crystal & system & method & remark & result \\
\hline
amorphous Al$_2$O$_3$ surface bearing 7.2 OH groups per nm² & reaction O-H* + AlMe2(OiPr) → O-AlMe(OiPr)* + CH4 (AlMe2(OiPr) = isopropoxodimethylaluminium) at a full inhibitor layer of (dimethylamino)trimethylsilane (bound by SiMe3(NMe2) + H* → SiC3H9* + C2H7N; 2.7 per nm²), lateral cell area: 1.11 nm² & rev-vdW-DF2//r²SCAN+rVV10 & not checked against measurements; one patch of a glass that a learned potential made; the slab has a lower form & ΔE‡ relative to the separated reactants 0.19 eV; E$_a$ from the adsorbed state 1.22 eV; ΔE$_{TS}$ = E$_{TS}$(with inhibitor) − E$_{TS}$(without inhibitor), best site on each surface 1.79 eV; adsorbed-product state energy with respect to the isolated reactants -1.94 eV; reaction energy between isolated reactants and isolated products -1.82 eV \\
bare Ru(0001) & reaction Ru(EtCp)(dmpd) → C14H19Ru* + H* (by C-H scission; Ru(EtCp)(dmpd) = (2,4-dimethylpentadienyl)(ethylcyclopentadienyl)ruthenium) at a full inhibitor layer of butylphosphonic acid (bound by BuPO3H2 → PC4H10O3* + ½ H2; 5.7 per nm²), less one molecule per cell,, 1.57 nm² cell & rev-vdW-DF2//r²SCAN+rVV10 & not checked against measurements; a higher saddle may lie on the way; an unconfirmed saddle; the reference layer relaxed to a lower form & ΔE‡ relative to the separated reactants 2.86 eV; E$_a$ from the adsorbed state 3.37 eV; ΔE$_{TS}$ = E$_{TS}$(with inhibitor) − E$_{TS}$(without inhibitor), best site on each surface 4.03 eV \\
amorphous SiO$_2$ with a surface F coverage of 4.1 nm⁻² & etch step (*O)SiF3 + HF(g) + NH3(g) → *OH + NH3(g) + SiF4(g) (HF breaking the last Si-O back bond, with NH3 as the proton's relay; once the site has reacted with 1 HF), Si site with initial Si-F bond lengths of 1.56, 1.57 and 1.57 Å and Si-O of 1.61 Å, cleavage of the 1.61 Å bond, 1.45 nm² surface cell & HSE06-D3(BJ)//r²SCAN+rVV10 with a CCSD(T) cluster correction & r2SCAN+rVV10 missed its lab check on barriers; a barrierless path may exist; a higher saddle may lie on the way; one patch of a glass that a learned potential made; one site of one small amorphous model; the saddle covers only a later part of the step; the surface is metastable, as it has a lower form & saddle-point energy relative to the separated-reactant asymptote -0.95 eV \\
W (110), bare & reaction HfCl4 → HfCl3* + Cl* at a full inhibitor layer of benzaldehyde (bound by benzaldehyde → C7H5O* + ½ H2; 2.0 per nm²), lateral cell area: 1.48 nm² & r²SCAN+rVV10 & not checked against measurements; from a constrained structure, not a true saddle; the inhibitors move aside, over an unknown barrier & ΔE‡ relative to the separated reactants -1.54 eV; E$_a$ from the adsorbed state 0.08 eV; ΔE$_{TS}$ = E$_{TS}$(with inhibitor) − E$_{TS}$(without inhibitor), best site on each surface 1.48 eV \\
a-Si$_3$N$_4$ slab terminated by NH$_2$ (4.3 nm⁻²) and NH (4.3 nm⁻²) & reaction [C2H3O2]* + Mo(PhEt)2 → [C2H3O2]Mo(PhEt)* + PhEt (Mo(PhEt)2 = bis(ethylbenzene)molybdenum) at a full inhibitor layer of acetic acid (bound by AcOH + NH2* → C2H3O2* + NH3; 4.3 per nm²), lateral cell area: 1.16 nm² & optB88-vdW//r²SCAN+rVV10 & not checked against measurements; from a constrained structure, not a true saddle; its edge-sharing tetrahedra may be unusually reactive; one patch of a glass that a learned potential made; the slab has a lower form; the top may be a constrained point on the way into the layer & ΔE‡ relative to the separated reactants 1.11 eV \\
TiN(100) (clean surface) & reaction C3H9Si* + H2 → C3H10Si + H* at a full inhibitor layer of chlorotrimethylsilane (bound by SiMe3Cl → SiC3H9* + Cl*; 2.2 per nm²), lateral cell area: 1.78 nm² & RPBE//r²SCAN+rVV10 & r2SCAN+rVV10 missed its lab check on layers' densities and losses & ΔE‡ relative to the separated reactants 0.88 eV; greatest barrier out of a local minimum on the reaction path 0.50 eV; adsorbed-product state energy with respect to the isolated reactants 0.03 eV; reaction energy between isolated reactants and isolated products -0.68 eV; gaseous product desorption energy -0.71 eV \\
amorphous HfO$_2$ surface bearing 6.7 OH groups per nm² & reaction [C6H5S]* + Hf(NMe2)4 → NMe2* + [C6H5S]Hf(NMe2)3 (Hf(NMe2)4 = tetrakis(dimethylamido)hafnium) at a full inhibitor layer of benzenethiol (bound by PhSH + OH* → C6H5S* + H2O; 4.2 per nm²), lateral cell area: 1.19 nm² & rev-vdW-DF2//r²SCAN+rVV10 & not checked against measurements; from a constrained structure, not a true saddle; one patch of a glass that a learned potential made & ΔE‡ relative to the separated reactants 1.76 eV; E$_a$ from the adsorbed state 2.45 eV \\